Calculated properties

NiCuAl (Cm) was studied in GGA-PBE, where its lattice constant a equals 10.72 Å, its lattice constant b equals 2.730 Å, its lattice constant c equals 5.202 Å, its density equals 6.684 g/cm³, its mean distance to the nearest neighbour equals 2.483 Å and its β of the conventional cell equals 103.3 °. The (110) surface of L10 NiFe (P4/mmm) (5.3 Å film) was studied in GGA-PBEsol, where its mean distance to the nearest neighbour equals 2.442 Å, its distance between the film's outermost nuclei equals 3.458 Å and its shortest distance between two atoms equals 2.431 Å. Within RPBE, antimony at the platinum position (SbPt) in PtSeTe (P3m1) (1 in every 9 substituted) (remark: doubtful) is found to have a density of states within about 0.4 eV of the Fermi level of 0.347 states/eV per atom. The (101̄0) face of ordered In₀.₅Ga₀.₅N (R3̄m) (3.7 Å thick) was studied in r2SCAN meta-GGA, where its work function equals 5.41 eV. Within rev-vdW-DF2, a two-dimensional crystal of PAsO₄ (Pnma) (1 monolayer) is found to have a cleavage energy of 0.84 J/m2. Within GGA-PBE, the (100) surface of Zn5S2Se2Te (I-4m2) (4.0 Å film) is found to have an electron affinity of 3.41 eV. Within GGA-PBE, a thin (110)-oriented layer of NaYAgIn (around 8 Å in thickness) is found to have a lattice constant a of 5.125 Å, a lattice constant b of 7.746 Å, a mean distance to the nearest neighbour of 3.115 Å and a height between the outermost atoms of 5.746 Å. InGaAl₂N₄ (I4̄) was studied in GGA-PBEsol, where its calculated smallest direct gap equals 2.055 eV. ordered Sn₀.₆Si₀.₂Ge₀.₂ (Pm) was studied in PET-OMat-S (machine-learned potential), where its volume equals 30.5 Å³/atom. Within GGA-PBE, a neutral O vacancy in LiCrO2 (C2/m) (32-atom cell) is found to have a net spin moment of the cell of 0.001 μB and a largest spin moment on one atom of 2.827 μB. K₃SO₂ (P3) was studied in PBE+D2, where its calculated band gap equals 1.70 eV. The (100) face of ordered PbSe₀.₆Te₀.₄ (C2/m) (19.4 Å thick) was studied in revPBE, where its electron affinity equals 3.74 eV. Within GGA-PBEsol, NbB2 (Cmmm) is found to have a density of states within about 0.4 eV of the Fermi level of 0.324 states/eV per atom, a Drude plasma energy (mean over directions) of 8.492 eV and a resistivity times mean free path, ρλ (mean over directions) of 6.057 10⁻¹⁶ Ω m². Within LDA (VWN), a two-dimensional crystal of tungsten disulfide (WS₂) (P6₃/mmc) (number of layers: 2) (remark: doubtful: it includes the strain energy of another functional's geometry) is found to have a cleavage energy of 0.21 J/m2. The (112̄0) face of Mg₂Sn₂As₃ (R3m) (8.1 Å thick) was studied in GGA-PBE, where its ionization potential equals 4.46 eV. Co2NiSi6 (Immm) was studied in GGA-PBE, where its volume equals 12.9 Å³/atom.